Simulation summary

| compound | case | functional | remark | result |
|---|---|---|---|---|
| H/Si(001)-(2×1) | reaction PH3(g) + H* → PH2* + H2(g) (exchange with a surface group; the two bonds swap partners) at a surface Ge atom next to Ge, 2.36 nm² supercell | HSE06-D3(BJ)//r2SCAN+rVV10 | not checked against measurements | adsorption energy before reaction (negative if bound) -0.30 eV; reaction energy (from the separated reactants to the separated products) -0.38 eV; reaction energy (from the separated reactants to the adsorbed products, before desorption) -0.44 eV; desorption energy of the gaseous product 0.06 eV |
| Br/Si(001)-(2×1), Br-covered everywhere but the reaction site | reaction AsH3(g) → AsH2* + H* (dissociative adsorption) at the two atoms of one dimer (bare Si and bare Si), 2.36 nm² supercell | HSE06-D3(BJ)//r2SCAN+rVV10 with a ωB97M-V cluster correction | not checked against measurements | adsorption energy before reaction (negative if bound) -1.26 eV; reaction energy (from the separated reactants to the product) -2.71 eV |
| hydroxyl-terminated α-Al₂O₃(0001), 15.3 bridging OH per nm² | reaction (O)2AlCl* + H2O → (O)2Al(OH)* + HCl (co-reactant's ligand exchange; following O-H* + AlCl3 → O-AlCl2* + HCl and then O-H* + O-AlCl2* → (O)2AlCl* + HCl; the grafted Al is bonded to two O and one OH of the surface), 1.37 nm² supercell | ωB97M-V//r2SCAN+rVV10 | not checked against measurements | adsorption energy before reaction (negative if bound) -0.64 eV; reaction energy (from the separated reactants to the separated products) 0.56 eV; reaction energy (from the separated reactants to the adsorbed products, before desorption) -0.03 eV; desorption energy of the gaseous product 0.59 eV |
| hydroxylated anatase-phase TiO₂ (001), terminal OH site density 4.7 per nm² | reaction O-H* + SiCl4 → O-SiCl3* + HCl (first ligand exchange), 1.28 nm² supercell | r2SCAN+rVV10 | not checked against measurements; a more strongly bound state lies off this path | adsorption energy before reaction (negative if bound) -0.48 eV |
| bare Cu(111) | reaction SiMe3(NMe2) → SiMe3* + NMe2* (dissociative adsorption), 0.88 nm² cell | RPBE//r2SCAN+rVV10 | not checked against measurements | adsorption energy before reaction (negative if bound) 0.75 eV; reaction energy (from the separated reactants to the product) 1.72 eV |
| H/Ge(001)-(2×1), H-covered everywhere but the reaction site | reaction SiH3Cl(g) → SiH2Cl* + H* (dissociative adsorption) at the two atoms of one dimer (bare Ge and bare Ge), 2.56 nm² supercell | HSE06-D3(BJ)//r2SCAN+rVV10 | not checked against measurements | adsorption energy before reaction (negative if bound) -0.50 eV; reaction energy (from the separated reactants to the product) -1.87 eV |
| α-cristobalite SiO2(101) with 4.9 single silanols per nm² | reaction O-H* + HfCp(NMe2)3 → O-Hf(C5H5)(NMe2)2* + HNMe2 (first ligand exchange), 1.63 nm² cell | rev-vdW-DF2//r2SCAN+rVV10 | not checked against measurements | adsorption energy before reaction (negative if bound) -0.96 eV; reaction energy (from the separated reactants to the separated products) -1.38 eV; reaction energy (from the separated reactants to the separated products, at the best site found) -1.65 eV; reaction energy (from the separated reactants to the adsorbed products, before desorption) -1.97 eV; desorption energy of the gaseous product 0.59 eV |
| surface-fluorinated monoclinic HfO₂(1̄11) (F coverage: 18.3 atoms/nm²) | ligand transfer F* + Ga(NMe2)3 → NMe2* + GaF(NMe2)2, which hands NMe2 to a top Hf atom (originally bonded to 5 F and 3 O), 1.31 nm² supercell | RPBE//r2SCAN+rVV10 | not checked against measurements; the starting site has a lower form; the surface is metastable, as it has a lower form | adsorption energy before reaction (negative if bound) 0.64 eV; reaction energy (from the separated reactants to the separated products) 0.57 eV; reaction energy (from the separated reactants to the adsorbed products, before desorption) -0.45 eV; desorption energy of the gaseous product 1.02 eV; reaction energy (from the separated reactants to the separated products, in the surface's lowest form found) 0.39 eV |
| monolayer MoS2 | etch step Cl2(g) → Cl (held as an anion, near the surface but with no covalent bond to it) + Cl (on 1 S) (Cl2 breaking its Cl-Cl bond), 1.40 nm² supercell | HSE06-D3(BJ)//r2SCAN+rVV10 | not checked against measurements | adsorption energy before reaction (negative if bound) -0.30 eV; reaction energy (from the separated reactants to the product) 0.98 eV |
| β-Si3N4(0001) with 6.0 NH2 and 6.0 NH per nm² | reaction N-MoCl4* + NH3 → N-MoCl3(NH2)* + HCl (co-reactant's ligand exchange; following N-H* + MoCl5 → N-MoCl4* + HCl; the grafted Mo is bonded to one N of the surface; one surface proton has also moved), 1.50 nm² cell | HSE06-D3(BJ)//r2SCAN+rVV10 | not checked against measurements | adsorption energy before reaction (negative if bound) -0.83 eV |
| otherwise H-passivated 4H-SiC(0001̄) surface with bilayer-high steps | reaction GeH4(g) → GeH3* + H* (dissociative adsorption; GeH3 goes to the C atom and H to the Si atom) at an atom of a step's edge and the lower terrace's nearest (bare Si and bare C), 2.62 nm² supercell | RPBE//r2SCAN+rVV10 | not checked against measurements | adsorption energy before reaction (negative if bound) 0.12 eV; reaction energy (from the separated reactants to the product) -1.68 eV; reaction energy (from the separated reactants to the product, at the best site found) -2.89 eV |